Relaxed structures from a DFT study of Cd on Al's site in Al7BN8 (Cm)

They can include metastable forms and reference structures, such as a clean host or a free molecule. Learned potentials proposed many of the starting structures, and made any amorphous part.

A periodic cell (Al104B15CdN120, charge +1), relaxed in r2SCAN with forces of up to 0.20 eV/Å left:
240
Lattice="9.7746 -9.1373 5.2844 -9.7746 -9.1373 -5.2844 4.8652 -9.1373 -10.5552" pbc="T T T"
N -1.394 -15.842 -13.539
Al 0.08 -19.753 -13.139
Al -4.871 -16.722 -13.102
Al 0.061 -13.668 -13.12
N -1.887 -19.69 -13.036
N 0.808 -21.296 -12.297
N 0.613 -18.191 -12.32
N -4.202 -15.214 -12.291
N 0.948 -15.143 -12.256
Al -2.375 -14.958 -12.277
B -2.584 -18.709 -12.065
N 2.969 -21.303 -10.686
N -1.939 -18.335 -10.723
N 3.018 -15.213 -10.651
N 3.118 -24.319 -10.574
Al 4.868 -21.311 -10.552
Al -0.008 -18.261 -10.594
Al -4.884 -15.211 -10.567
N -1.738 -15.216 -10.574
Al 0.15 -15.205 -10.554
Al -0.015 -12.154 -10.556
N -1.913 -12.119 -10.628
Al 0.117 -21.318 -10.543
N 3.12 -18.264 -10.549
N 3.14 -12.173 -10.537
Al 2.477 -22.859 -9.656
N 0.594 -19.755 -9.666
Al 2.481 -19.751 -9.66
N 0.596 -16.771 -9.663
Al 2.491 -16.771 -9.661
N -4.274 -16.724 -9.66
Al -2.403 -16.704 -9.688
N -4.261 -13.719 -9.653
Al 2.497 -13.66 -9.652
Al 2.464 -10.693 -9.661
N 5.503 -10.642 -9.655
N 5.125 -25.93 -9.625
N 5.506 -22.81 -9.638
N 5.496 -19.816 -9.639
N 5.503 -16.732 -9.637
Al -2.379 -13.707 -9.647
N 0.612 -13.661 -9.641
N 5.507 -13.731 -9.634
N 0.602 -10.666 -9.634
Al 4.938 -22.826 -7.857
Al 0.078 -19.801 -7.875
Al 4.95 -19.756 -7.858
Al 9.836 -19.786 -7.854
Al 4.953 -16.754 -7.865
Al 0.066 -16.735 -7.882
Al 9.836 -16.726 -7.863
Al -4.801 -13.682 -7.873
Al 0.073 -13.708 -7.869
Al 4.952 -13.703 -7.866
N -6.728 -10.798 -7.863
Al -4.814 -10.659 -7.866
Al 4.928 -10.71 -7.892
Al 0.071 -10.636 -7.864
N 3.038 -22.963 -7.814
N 7.921 -19.822 -7.796
N 3.029 -19.654 -7.821
N 3.033 -16.871 -7.822
N -1.849 -16.629 -7.842
N 7.92 -16.595 -7.8
N -1.843 -13.825 -7.809
N 7.933 -13.841 -7.813
N 3.038 -13.568 -7.807
N 3.033 -10.776 -7.815
N -1.837 -10.516 -7.798
N 7.907 -22.436 -7.676
N 3.011 -7.475 -7.748
N 0.667 -21.311 -7.016
Al 2.507 -21.313 -7.001
N 5.68 -21.272 -7.007
N 10.438 -21.283 -6.976
B 7.348 -21.207 -6.964
N 0.82 -18.266 -7.037
B 2.454 -18.273 -7.029
N 10.581 -18.255 -7.023
N 5.54 -18.248 -6.988
Al 7.383 -18.221 -6.967
N -4.056 -15.222 -7.034
B -2.432 -15.215 -7.02
N 0.657 -15.226 -7.013
Al 2.496 -15.225 -7.016
N 5.708 -15.224 -7.017
B 7.346 -15.238 -7.006
N 10.42 -15.215 -7
Al 7.375 -12.262 -6.969
B -7.301 -12.2 -7.025
N -4.218 -12.171 -7.005
Al -2.379 -12.167 -6.993
N 0.827 -12.175 -7.024
B 2.45 -12.179 -7.017
N 5.54 -12.193 -6.995
N 5.731 -9.198 -6.991
N -4.027 -9.129 -7.045
B -2.403 -9.135 -7.017
N 0.662 -9.131 -7.002
Al 2.488 -9.137 -6.978
N 2.987 -18.279 -5.429
N 12.698 -18.3 -5.433
N -1.904 -15.227 -5.421
N 7.87 -15.224 -5.398
N -6.769 -12.243 -5.42
N 2.988 -12.173 -5.413
N -6.469 -9.385 -5.419
N -1.854 -9.161 -5.417
N 2.992 -6.087 -5.396
N 3.143 -21.318 -5.278
Al 5.02 -21.295 -5.256
Al 0.123 -18.276 -5.283
Al 4.888 -18.262 -5.274
Al 14.569 -18.315 -5.306
Al 9.915 -18.248 -5.252
Al -0.012 -15.229 -5.301
N 3.136 -15.227 -5.29
Al 5.017 -15.227 -5.264
Al 9.778 -15.227 -5.275
Al -4.872 -12.181 -5.288
N -1.736 -12.185 -5.269
Al 0.13 -12.175 -5.272
Al 4.883 -12.189 -5.274
Al -4.653 -9.156 -5.277
Al 0.026 -9.145 -5.286
N 3.132 -9.146 -5.251
Al 0.165 -6.079 -5.263
N 8.029 -18.239 -5.243
N 8.009 -12.199 -5.249
Al 4.988 -9.147 -5.219
Al 2.489 -16.738 -4.454
N 0.621 -19.813 -4.378
Al 2.5 -19.834 -4.397
N 5.502 -19.749 -4.354
Al -2.391 -16.779 -4.384
Al 7.384 -16.764 -4.352
N 0.616 -16.726 -4.38
N 10.428 -16.708 -4.354
Al 12.34 -16.707 -4.37
N -4.26 -13.682 -4.372
Al -2.387 -13.671 -4.389
N 0.617 -13.731 -4.377
Al 2.488 -13.724 -4.444
Al 7.382 -13.692 -4.352
N 10.375 -13.719 -4.357
Al -7.257 -10.702 -4.428
Al -2.357 -10.697 -4.366
N 0.624 -10.642 -4.354
Al 2.498 -10.636 -4.357
N -4.084 -7.636 -4.409
Al -2.254 -7.596 -4.388
N 0.627 -7.639 -4.361
Al 2.506 -7.642 -4.367
N 0.639 -4.529 -4.367
Al 2.515 -4.526 -4.378
Al 7.383 -19.723 -4.344
N 5.494 -16.758 -4.34
N 5.492 -13.686 -4.345
N -4.231 -10.708 -4.342
N 5.5 -10.695 -4.345
Al 7.375 -10.743 -4.316
Cd -7.426 -7.947 -4.268
Al -4.589 -7.458 -2.663
Al 0.053 -16.794 -2.608
Al 4.977 -16.723 -2.556
Al 9.866 -16.748 -2.584
N 3.011 -16.582 -2.571
N 3.01 -13.897 -2.558
Al -4.791 -13.705 -2.595
Al 0.051 -13.666 -2.608
Al 4.97 -13.733 -2.564
Al 9.846 -13.691 -2.577
Al 0.085 -10.662 -2.576
Al 4.959 -10.66 -2.562
Al 0.11 -7.599 -2.574
Al 4.972 -7.623 -2.584
Al 0.128 -4.574 -2.582
N -1.841 -16.861 -2.542
N 7.94 -16.853 -2.514
N -1.845 -13.566 -2.543
N 7.921 -13.582 -2.511
N -1.834 -10.768 -2.517
N 7.935 -10.787 -2.513
N 3.048 -10.569 -2.518
N 3.058 -7.749 -2.529
N -1.793 -7.473 -2.513
N -1.761 -4.663 -2.503
N 3.058 -4.447 -2.536
B 2.335 -15.245 -2.205
N 0.869 -15.235 -1.794
N 0.668 -18.277 -1.723
Al 2.507 -18.31 -1.741
Al -2.388 -15.215 -1.728
Al 7.388 -15.223 -1.675
N 10.604 -15.215 -1.733
B 12.221 -15.234 -1.708
B -2.423 -12.16 -1.723
N 0.661 -12.188 -1.718
Al 2.494 -12.204 -1.687
N 5.705 -12.193 -1.727
B 7.355 -12.195 -1.702
Al -2.376 -9.107 -1.721
N 0.845 -9.139 -1.735
B 2.468 -9.139 -1.711
N 5.553 -9.137 -1.725
Al 7.392 -9.13 -1.714
N 0.698 -6.089 -1.714
Al 2.532 -6.097 -1.711
B -2.353 -6.031 -1.687
Al -2.364 -3.031 -1.711
N 0.854 -3.039 -1.745
N 5.515 -15.219 -1.646
N 7.9 -12.167 -0.134
N 2.999 -9.138 -0.134
Al 0.127 -15.21 0.013
N 8.074 -15.205 0.026
N 3.159 -12.197 0.027
Al 5.051 -12.188 0.046
Al 9.792 -12.174 -0.013
Al 0.137 -9.133 0.016
Al 4.897 -9.134 -0.004
N 8.026 -9.127 0.01
Al 0.036 -6.092 0.002
N 3.159 -6.108 0.014
Al 5.031 -6.09 0.013
Al 0.146 -3.06 0.004
Al 5.03 -15.217 0.149
N 3.32 -15.17 0.839
Al 7.471 -13.711 0.943
Al 2.518 -10.67 0.913
N 5.512 -10.622 0.919
Al 7.392 -10.622 0.903
Al 2.516 -7.588 0.907
N 5.508 -7.635 0.913
Al 2.519 -4.626 0.901
N 5.626 -13.668 0.977
Al 2.507 -13.554 1.097
Al 9.861 -10.656 2.684
N 7.944 -10.527 2.743
B 7.329 -9.146 3.555

A periodic cell (Al104B15CdN120, charge +3), relaxed in r2SCAN with forces of up to 0.16 eV/Å left:
240
Lattice="9.7746 -9.1373 5.2844 -9.7746 -9.1373 -5.2844 4.8652 -9.1373 -10.5552" pbc="T T T"
N -1.331 -15.766 -13.558
Al 0.084 -19.778 -13.134
Al -4.882 -16.728 -13.098
Al 0.103 -13.585 -13.078
N -1.883 -19.673 -13.039
N 0.809 -21.308 -12.29
N 0.624 -18.225 -12.299
N -4.193 -15.224 -12.293
N 0.877 -15.128 -12.26
Al -2.4 -14.903 -12.196
B -2.583 -18.714 -12.053
N 2.974 -21.317 -10.676
N -1.94 -18.333 -10.719
N 2.983 -15.212 -10.675
N 3.106 -24.325 -10.565
Al 4.869 -21.316 -10.551
Al -0.012 -18.274 -10.574
Al -4.897 -15.219 -10.555
N -1.913 -12.123 -10.622
Al 0.111 -21.322 -10.539
N 3.121 -18.275 -10.536
N -1.745 -15.218 -10.544
Al 0.135 -15.205 -10.521
N 3.145 -12.164 -10.524
Al -0.014 -12.139 -10.532
Al 2.459 -22.862 -9.651
N 0.592 -19.764 -9.656
N 0.59 -16.776 -9.661
Al 2.485 -16.781 -9.656
N -4.282 -16.727 -9.656
Al -2.415 -16.713 -9.667
N -4.267 -13.725 -9.652
N 5.513 -10.625 -9.653
N 5.175 -25.906 -9.624
N 5.538 -22.836 -9.632
Al 2.479 -19.764 -9.648
N 5.5 -19.829 -9.634
N 5.489 -16.73 -9.64
Al -2.387 -13.702 -9.614
N 0.607 -13.656 -9.638
Al 2.492 -13.651 -9.647
N 5.495 -13.732 -9.638
N 0.602 -10.656 -9.624
Al 2.463 -10.684 -9.649
Al 4.922 -22.832 -7.85
Al 0.072 -19.806 -7.867
Al 4.946 -19.763 -7.853
Al 4.945 -16.756 -7.865
Al 0.062 -16.741 -7.873
Al 9.826 -16.72 -7.861
Al -4.811 -13.69 -7.869
Al 0.073 -13.709 -7.859
Al 4.947 -13.703 -7.866
N -6.729 -10.804 -7.858
Al -4.813 -10.673 -7.874
Al 4.927 -10.708 -7.893
Al 0.067 -10.639 -7.857
N 3.033 -22.968 -7.812
N 7.922 -19.832 -7.789
Al 9.838 -19.756 -7.845
N 3.027 -19.664 -7.814
N 3.027 -16.874 -7.822
N -1.853 -16.636 -7.833
N 7.911 -16.597 -7.802
N -1.843 -13.828 -7.796
N 7.926 -13.839 -7.814
N 3.034 -13.571 -7.808
N 3.035 -10.774 -7.812
N -1.843 -10.52 -7.796
N 3.01 -7.481 -7.76
N 7.94 -22.435 -7.647
N -4.032 -9.137 -7.054
N 0.656 -21.316 -7.007
Al 2.496 -21.315 -6.994
N 5.688 -21.288 -7.006
N 0.816 -18.271 -7.033
B 2.447 -18.278 -7.026
N 5.536 -18.253 -6.992
Al 7.375 -18.221 -6.968
N 10.584 -18.24 -7.015
N -4.063 -15.228 -7.031
B -2.437 -15.223 -7.01
N 0.654 -15.23 -7.011
Al 2.493 -15.228 -7.016
N 5.702 -15.225 -7.022
B 7.335 -15.239 -7.008
N 10.413 -15.215 -6.995
Al 7.371 -12.263 -6.97
B -7.306 -12.204 -7.028
N -4.222 -12.178 -7.005
Al -2.383 -12.173 -6.986
N 0.827 -12.176 -7.022
B 2.448 -12.181 -7.015
N 5.539 -12.189 -6.999
N 5.739 -9.185 -6.999
B -2.403 -9.148 -7.027
N 0.658 -9.132 -6.999
Al 2.483 -9.143 -6.977
B 7.355 -21.193 -6.933
N 10.458 -21.237 -6.95
N 2.982 -18.284 -5.428
N 12.702 -18.284 -5.417
N -1.908 -15.234 -5.417
N 7.858 -15.223 -5.401
N -6.773 -12.238 -5.42
N 2.985 -12.175 -5.416
N -6.459 -9.358 -5.407
N -1.859 -9.178 -5.419
N 2.98 -6.092 -5.4
N 3.135 -21.326 -5.273
Al 5.01 -21.301 -5.253
Al 0.12 -18.277 -5.28
Al 4.882 -18.267 -5.28
Al 14.565 -18.31 -5.304
Al -0.016 -15.233 -5.299
N 3.134 -15.23 -5.289
Al 5.014 -15.229 -5.271
Al 9.762 -15.225 -5.276
Al -4.873 -12.198 -5.288
N -1.738 -12.195 -5.265
Al 0.129 -12.182 -5.271
Al 4.878 -12.189 -5.28
N 8.005 -12.195 -5.253
Al -4.628 -9.189 -5.29
Al 0.024 -9.159 -5.286
N 3.124 -9.145 -5.25
Al 0.145 -6.081 -5.265
N 8.022 -18.246 -5.247
Al 9.903 -18.247 -5.25
Al 4.98 -9.146 -5.218
Al 2.484 -16.741 -4.461
Al 2.485 -13.726 -4.452
N 0.615 -19.816 -4.374
Al 2.495 -19.838 -4.399
N 5.496 -19.756 -4.359
Al -2.397 -16.78 -4.38
N 5.491 -16.763 -4.351
Al 7.38 -16.767 -4.362
N 0.614 -16.73 -4.375
N 10.404 -16.706 -4.351
Al 12.294 -16.704 -4.366
N -4.265 -13.69 -4.369
Al -2.392 -13.681 -4.386
N 0.616 -13.737 -4.374
N 5.488 -13.687 -4.352
Al 7.376 -13.69 -4.361
N 10.363 -13.722 -4.352
Al -7.251 -10.711 -4.422
Al -2.355 -10.716 -4.361
N 5.495 -10.695 -4.35
N 0.622 -10.649 -4.351
Al 2.495 -10.641 -4.359
N -4.074 -7.668 -4.402
Al -2.225 -7.625 -4.397
N 0.593 -7.641 -4.358
Al 2.484 -7.647 -4.365
N 0.613 -4.536 -4.362
Al 2.497 -4.531 -4.375
Al 7.376 -19.721 -4.34
N -4.235 -10.722 -4.339
Al 7.368 -10.748 -4.31
Cd -7.422 -7.916 -4.343
Al 0.052 -16.798 -2.608
Al 9.857 -16.755 -2.581
Al 4.976 -16.739 -2.578
N 3.014 -16.583 -2.564
N 3.011 -13.899 -2.558
Al -4.798 -13.711 -2.594
Al 0.049 -13.667 -2.61
Al 4.964 -13.731 -2.58
Al 9.839 -13.691 -2.575
Al 0.088 -10.671 -2.575
Al 4.951 -10.656 -2.569
Al 0.095 -7.604 -2.566
Al 4.96 -7.626 -2.58
Al -4.453 -7.52 -2.638
Al 0.116 -4.572 -2.575
N -1.841 -16.862 -2.534
N 7.934 -16.863 -2.518
N -1.845 -13.573 -2.536
N 7.913 -13.58 -2.514
N -1.832 -10.783 -2.514
N 7.926 -10.796 -2.505
N 3.041 -10.571 -2.516
N 3.042 -7.754 -2.53
N -1.838 -7.476 -2.507
N -1.794 -4.665 -2.497
N 3.045 -4.45 -2.535
B 2.335 -15.242 -2.222
Al 2.511 -18.32 -1.756
N 0.878 -15.238 -1.784
N 0.676 -18.273 -1.713
Al -2.398 -15.218 -1.726
N 5.521 -15.228 -1.672
Al 7.403 -15.227 -1.707
N 10.592 -15.22 -1.73
B 12.211 -15.237 -1.705
B -2.423 -12.179 -1.719
N 0.661 -12.197 -1.711
Al 2.49 -12.206 -1.692
N 5.695 -12.198 -1.732
B 7.343 -12.193 -1.712
Al -2.36 -9.145 -1.701
N 0.831 -9.143 -1.733
B 2.459 -9.137 -1.714
N 5.545 -9.141 -1.723
Al 7.384 -9.134 -1.707
N 0.676 -6.092 -1.715
Al 2.516 -6.101 -1.711
B -2.352 -6.025 -1.693
Al -2.347 -3.003 -1.692
N 0.845 -3.039 -1.742
N 7.873 -12.174 -0.121
N 2.992 -9.136 -0.134
Al 0.093 -15.201 -0.002
N 8.033 -15.209 0.023
N 3.161 -12.203 0.031
Al 5.046 -12.166 0.028
Al 9.781 -12.175 -0.006
Al 0.137 -9.14 0.023
Al 4.892 -9.129 -0.003
N 8.023 -9.13 0.015
Al 0.021 -6.092 0.002
N 3.148 -6.108 0.011
Al 5.022 -6.095 0.014
Al 0.151 -3.053 0.01
Al 5.187 -15.257 0.106
Al 7.476 -13.71 0.949
Al 2.518 -10.652 0.916
N 5.505 -10.623 0.926
Al 7.389 -10.613 0.914
Al 2.505 -7.584 0.908
N 5.502 -7.638 0.918
Al 2.511 -4.629 0.901
N 5.576 -13.677 0.978
N 3.527 -15.133 1.12
Al 2.494 -13.473 1.148
Al 9.864 -10.652 2.687
N 7.949 -10.515 2.749
B 7.331 -9.127 3.558

A periodic cell (Al104B15CdN120, atomic moments summing to 0.7 μB), relaxed in r2SCAN with forces of up to 0.15 eV/Å left:
240
Lattice="9.7746 -9.1373 5.2844 -9.7746 -9.1373 -5.2844 4.8652 -9.1373 -10.5552" pbc="T T T"
Al 0.054 -22.854 -13.138
Al 0.068 -19.795 -13.131
N -1.848 -19.682 -13.066
Al 0.088 -16.784 -13.094
Al -4.879 -16.736 -13.098
Al 0.058 -13.704 -13.138
N -1.796 -16.935 -12.803
N 0.811 -21.328 -12.286
N -4.243 -15.229 -12.261
N 0.813 -15.228 -12.281
B -2.427 -18.264 -12.195
N 0.669 -18.3 -12.249
Al -2.405 -15.227 -12.215
N 2.968 -21.316 -10.674
N 2.969 -15.227 -10.673
N -1.916 -12.185 -10.682
N 3.073 -24.336 -10.551
N -1.915 -18.301 -10.605
Al 4.868 -15.226 -10.55
Al -0.016 -12.185 -10.558
Al 0.115 -21.319 -10.53
Al -0.014 -18.284 -10.537
N 3.131 -18.273 -10.524
Al -4.904 -15.225 -10.543
N -1.761 -15.217 -10.495
Al 0.116 -15.229 -10.523
N 3.128 -12.18 -10.534
N 5.202 -25.888 -9.618
Al 2.465 -22.862 -9.639
N 5.481 -22.815 -9.636
N 0.609 -19.779 -9.624
Al 2.487 -19.765 -9.639
N 5.488 -19.822 -9.632
N 0.605 -16.778 -9.63
Al 2.486 -16.783 -9.642
N -4.28 -16.723 -9.629
Al -2.398 -16.72 -9.62
N 5.488 -16.723 -9.633
N -4.282 -13.725 -9.631
Al -2.403 -13.726 -9.627
N 0.606 -13.678 -9.635
Al 2.487 -13.67 -9.645
N 5.487 -13.729 -9.632
N 0.599 -10.688 -9.639
Al 2.478 -10.695 -9.644
N 5.496 -10.622 -9.634
Al 4.942 -22.863 -7.856
Al 0.068 -19.811 -7.85
Al 4.95 -19.788 -7.854
Al 9.83 -19.813 -7.853
Al 4.951 -16.763 -7.856
Al 0.067 -16.739 -7.852
Al 9.826 -16.742 -7.856
Al -4.819 -13.69 -7.854
Al 0.069 -13.713 -7.857
Al 4.953 -13.689 -7.854
Al -4.817 -10.669 -7.863
Al 4.959 -10.657 -7.852
Al 0.068 -10.647 -7.86
N 3.025 -22.969 -7.796
N 7.913 -22.74 -7.802
N 7.914 -19.93 -7.796
N 3.035 -19.674 -7.796
N 3.033 -16.877 -7.799
N -1.85 -16.623 -7.783
N 7.912 -16.631 -7.798
N -1.849 -13.826 -7.79
N 7.914 -13.835 -7.794
N 3.035 -13.576 -7.803
N -6.736 -10.8 -7.83
N 3.036 -10.776 -7.803
N -1.845 -10.536 -7.808
N 2.989 -7.48 -7.766
N 0.653 -21.32 -6.986
Al 2.493 -21.322 -6.98
N 5.697 -21.327 -7.014
B 7.325 -21.323 -6.992
N 10.417 -21.325 -6.991
N 0.817 -18.273 -7.012
B 2.448 -18.275 -6.997
N 5.537 -18.275 -6.994
Al 7.378 -18.278 -6.979
N 10.575 -18.276 -7.016
N -4.066 -15.225 -7.013
B -2.435 -15.226 -6.989
N 0.656 -15.226 -6.995
Al 2.497 -15.226 -6.989
N 5.701 -15.228 -7.015
B 7.331 -15.231 -6.994
N 10.408 -15.231 -6.995
B -7.317 -12.186 -7.006
N -4.228 -12.177 -6.994
Al -2.387 -12.176 -6.981
N 0.821 -12.178 -7.019
B 2.451 -12.175 -7.004
N 5.539 -12.175 -6.993
Al 7.38 -12.186 -6.973
N -4.038 -9.134 -7.039
B -2.422 -9.134 -7.015
N 0.647 -9.139 -6.987
Al 2.484 -9.14 -6.971
N 5.699 -9.129 -6.989
N 2.979 -18.274 -5.404
N 12.713 -18.286 -5.406
N -1.907 -15.226 -5.394
N 7.864 -15.233 -5.398
N -6.788 -12.202 -5.406
N 2.978 -12.171 -5.413
N -6.523 -9.306 -5.371
N -1.913 -9.132 -5.399
N 2.971 -6.087 -5.389
N 3.134 -21.324 -5.258
Al 5.01 -21.319 -5.254
Al 0.126 -18.27 -5.254
Al 4.879 -18.274 -5.277
N 8.021 -18.276 -5.256
Al 9.901 -18.271 -5.251
Al 14.607 -18.286 -5.28
Al -0.008 -15.227 -5.279
N 3.136 -15.225 -5.266
Al 5.014 -15.227 -5.259
Al 9.766 -15.233 -5.271
Al -4.886 -12.178 -5.276
N -1.742 -12.183 -5.26
Al 0.131 -12.177 -5.262
Al 4.878 -12.181 -5.278
Al -4.694 -9.163 -5.275
Al -0.012 -9.133 -5.274
N 8.014 -12.187 -5.246
N 3.13 -9.132 -5.249
Al 5.008 -9.138 -5.236
Al 0.122 -6.09 -5.249
N 0.61 -19.82 -4.358
Al 2.491 -19.831 -4.379
N 5.497 -19.771 -4.357
Al 7.378 -19.763 -4.367
Al -2.39 -16.783 -4.365
N 5.502 -16.777 -4.365
Al 7.384 -16.785 -4.367
N 0.613 -16.722 -4.357
Al 2.495 -16.715 -4.377
N 10.391 -16.726 -4.352
Al 12.287 -16.712 -4.357
N -4.271 -13.679 -4.361
Al -2.391 -13.669 -4.369
N 0.612 -13.727 -4.368
Al 2.491 -13.725 -4.399
N 5.503 -13.679 -4.365
Al 7.383 -13.681 -4.364
Al -2.367 -10.698 -4.358
Al -7.261 -10.644 -4.36
N 0.614 -10.631 -4.357
Al 2.495 -10.624 -4.365
Al -2.391 -7.578 -4.359
N 0.61 -7.638 -4.354
Al 2.491 -7.643 -4.359
N 0.608 -4.54 -4.351
Al 2.49 -4.534 -4.361
N 10.365 -13.73 -4.347
N -4.236 -10.701 -4.345
N 5.489 -10.692 -4.344
Al 7.37 -10.713 -4.332
Cd -7.261 -7.594 -4.314
N -4.29 -7.587 -4.349
Al 0.076 -16.755 -2.577
Al 9.854 -16.761 -2.576
Al 4.964 -16.741 -2.588
N 3.045 -13.789 -2.577
Al 0.071 -13.683 -2.59
Al 4.965 -13.71 -2.591
Al 9.837 -13.69 -2.569
Al 0.083 -10.668 -2.577
Al 4.954 -10.646 -2.569
Al 0.074 -7.6 -2.576
Al 4.957 -7.622 -2.568
Al 0.075 -4.577 -2.573
N -1.844 -16.876 -2.522
N 7.938 -16.875 -2.524
N 3.046 -16.617 -2.542
N -1.844 -13.574 -2.527
N 7.925 -13.576 -2.514
N -1.829 -10.788 -2.516
N 7.924 -10.791 -2.498
N 3.039 -10.522 -2.521
N 3.04 -7.735 -2.515
N -1.845 -7.49 -2.516
N -1.842 -4.693 -2.518
N 3.04 -4.446 -2.52
B 2.464 -15.168 -1.765
N 0.667 -18.267 -1.711
Al 2.509 -18.275 -1.735
Al -2.396 -15.222 -1.72
N 0.817 -15.211 -1.745
N 5.564 -15.227 -1.738
Al 7.401 -15.23 -1.707
N 10.579 -15.221 -1.721
B 12.206 -15.227 -1.7
B -2.426 -12.184 -1.717
N 0.667 -12.181 -1.714
Al 2.506 -12.169 -1.713
N 5.71 -12.182 -1.732
B 7.341 -12.183 -1.707
Al -2.364 -9.147 -1.694
N 0.826 -9.132 -1.733
B 2.456 -9.13 -1.717
N 5.546 -9.135 -1.708
Al 7.386 -9.137 -1.69
B -2.423 -6.088 -1.712
N 0.661 -6.089 -1.712
Al 2.502 -6.089 -1.699
Al -2.381 -3.044 -1.703
N 0.827 -3.041 -1.734
N 3.038 -15.038 -0.303
N 7.867 -12.184 -0.109
N 2.986 -9.13 -0.118
Al 0.075 -15.198 0.003
Al 4.915 -15.218 -0.025
N 8.018 -15.228 0.029
Al -0.001 -12.177 0
N 3.145 -12.158 0.017
Al 5.021 -12.181 0.024
Al 9.766 -12.182 0.012
Al 0.139 -9.134 0.026
Al 4.885 -9.137 0.007
N 8.024 -9.137 0.034
N 3.143 -6.093 0.025
Al 5.02 -6.09 0.029
Al 0.142 -3.04 0.026
N 5.506 -13.73 0.924
Al 7.388 -13.737 0.922
Al 2.49 -13.64 0.903
Al 2.501 -10.679 0.916
N 5.504 -10.635 0.925
Al 7.385 -10.627 0.921
Al 2.502 -7.579 0.916
N 5.504 -7.64 0.923
Al 2.502 -4.606 0.919
Al 9.852 -10.644 2.706
N 7.933 -10.536 2.762
B 7.338 -9.14 3.558
